Compound; System; Functional; Remark; Result
Mo(C6H6)(CO)3* → Mo(cyclo[CCHCHCHCHCH])(CO)3* + H* on Mo(110) with 9.1 CO per nm² already adsorbed; slab cell with a surface area of 1.75 nm²; optB88-vdW//rev-vdW-DF2; "the same calculation in rev-vdW-DF2 missed its lab check on clean surfaces' barriers; the barrier may be too high, as the path starts above the reactants' lowest state"; reaction barrier measured from the adsorbed reactant 2.98 eV
reaction Rh(EtCp)(cod)* → Rh(cyclo[CCH2CH2CHCHCH2CH2CH])(EtCp)* + H* on Rh(100); cod: 1,5-cyclooctadiene; r²SCAN+rVV10//rev-vdW-DF2; "the same calculation in rev-vdW-DF2 missed its lab check; an adsorbed state has a lower form, perhaps behind a barrier; the path may rise further; only an estimate, as no saddle converged; further bonds break past the saddle"; reaction barrier measured from the adsorbed reactant 0.10 eV
CCH2CH2CCCHCHC(ads) → CCH2CH2C(ads) + CCHCHC(ads) on N-covered Ir(111), initial N coverage 3.9 atoms nm⁻²; slab cell with a surface area of 1.03 nm²; optB88-vdW//rev-vdW-DF2; the same calculation in rev-vdW-DF2 missed its lab check on clean surfaces' barriers; "reaction barrier measured from the adsorbed reactant 1.70 eV; reverse reaction barrier with respect to separately adsorbed products 1.42 eV; coverage-induced shift of the transition-state energy from its clean-surface value, both relative to the gas phase 1.35 eV"
Ru(CO)5(ads) → Ru(CO)4(ads) + CO(ads) on O-covered Ru(0001), initial O coverage 10.1 atoms nm⁻²; slab cell with a surface area of 1.59 nm²; optB88-vdW//rev-vdW-DF2; "the same calculation in rev-vdW-DF2 missed its lab check on clean surfaces' barriers; an adsorbed state may be short-lived"; reaction barrier measured from the adsorbed reactant 0.02 eV